Computed values

Within r2SCAN+rVV10, Ta2AsTe in R-3m, No. 166 is found to have a magnetization M of 0.00 μB per atom. BaBe(OH)4 in I41/a, No. 88 was studied in r2SCAN+rVV10, where its density equals 3.52 g/cm3, its decomposition energy ΔE_d (compound minus competing phases) equals 6 meV atom⁻¹ and its cohesive energy (E_coh) equals 4.61 eV/atom.